lead-tin yellow type I (O4Pb2Sn) (P42/mbc, tetragonal)
functional: DFT (r2SCAN)
total magnetic moment per atom: 0.00 μ_B/atom